Task: estimate the HSE06 result for O in place of N in the a-ZrO2 stack between TiN(001) electrodes, with an added 5.2 O/nm² (electrode termination layer at interface 1, number of Ti neighbours = 5, sheet density 8.6×10¹³/cm²) (remark: one site in one model).
Answer: Bader charge on O -1.38 e

Task: estimate the LAK result for interstitial O in a stack of monoclinic HfO2(001) between TiN(111) electrodes (3.5 Å inside the electrode from interface 1, 6.3×10¹³ per cm²) (remark: one site in one model; the defect moves or rebonds away from this site; only metastable here).
Answer: Bader charge on O -1.48 e

Q: What does LAK give for O_i in an a-Al2O3 stack with TiN(001) electrodes on both sides (N = 8.6×10¹³ cm⁻², inside the electrode at 2.5 Å from interface 1) (remark: one site in one model; the defect moves or rebonds away from this site)?
A: The Bader charge on O is -1.36 e.

Q: What does r2SCAN+rVV10 give for a neutral O atom on N's site in clean GaN(0001)-2×2 with Ga adatoms (1.05 nm² cell) (remark: the polar slab has an unscreened field)?
A: The Bader charge of the O atom (in the second atomic layer) is -1.35 e, the Bader charge of the O atom (in the fourth atomic layer) is -1.35 e and the Bader charge of the O atom (in the sixth atomic layer) is -1.35 e.